DFT results

## rearranged a-Si3N4 with F and NH, loaded with 6.9 adsorbed HF per nm², surface area of 1.16 nm² per cell
r²SCAN+rVV10 results
remark: a rebuilt layer, which a real surface needn't reach; from a provisional projection; one patch of a glass that a learned potential made
average F–Si ICOHP of added F bonded to 1 Si: -8.83 eV
⟨ICOBI⟩(F–Si), added F, CN_Si = 1: 0.65